According to r²SCAN, Zr2CaTeO8 [Cmmm] (+3% (001) biaxial strain, out-of-plane dimension fixed) has a strain-induced change in total energy of 26.62 meV per atom and an average in-plane stress (σxx + σyy)/2 (tensile > 0) of 10.32 GPa.
At the PET-OMAD-S (machine-learned potential) level, NbSrNO2 [P4mm] shows a K0 of 105 GPa.
At the r²SCAN level, MnPb2TeO6 [Fm-3m] (with the lattice vectors of Ba2MnTeO6) shows a lowest ω_opt(Γ) (< 0 if imaginary) of -141.3 1/cm.
At the HLE17 level, NiScAs [F-43m] shows a hole eff. mass (directional harmonic avg.) of 0.273 m_e.
According to r²SCAN, TaMoW2 [P2/m] has a ⟨d⟩ from the Mo site to its 8 NNs of 2.759 angstrom.
At the r2SCAN+D3(BJ) level, ZrTi2Se6 [R-3] (+3% biaxial strain in the (0001) plane) shows a (0001) out-of-plane strain of -1.670 %.
According to TM, In3NAsSb [P3m1] (remark: doubtful: it includes the strain energy of another functional's geometry) has an E_form of 0.19 eV/atom.
At the rev-vdW-DF2 level, Cd2SCl2 [P-3m1] shows a lowest ω_opt(Γ) (< 0 if imaginary) of 62.57 1/cm.